Simulation summary

the hafnium palladium bismuth antimonide Hf3Pd3Bi2Sb in P-6 was studied in PET-OMat-S (machine-learned potential) (remark: doubtful: the cell and its end members may not have kept one structure), where its mixing energy relative to HfPdSb and HfPdBi in the P-62m structure equals -14.14 meV atom⁻¹.